Q: What does DFT-r2SCAN give for F47 La6 Zr8 (No. 5)?
A: The electrons per atom (filled shells, La 5d) is 0.9, the band centre from the Fermi level (filled shells, La 5d) is -8.60 eV, the electrons per atom (filled shells, La 4f) is 0.2, the band centre from the Fermi level (filled shells, La 4f) is -7.68 eV, the electrons per atom (filled shells, Zr 4d) is 1.6 and the band centre from the Fermi level (filled shells, Zr 4d) is -8.32 eV.

Task: estimate the r²SCAN+rVV10 result for Ag5MnCl12 (C2/m).
Answer: electrons per atom (filled shells, Ag 4d) 9.7, band centre from the Fermi level (filled shells, Ag 4d) -2.74 eV, electrons per atom (filled shells, Mn 3d) 5.1, band centre from the Fermi level (filled shells, Mn 3d) -4.13 eV, electrons per atom (filled shells, Cl 3p) 5.4 and band centre from the Fermi level (filled shells, Cl 3p) -2.85 eV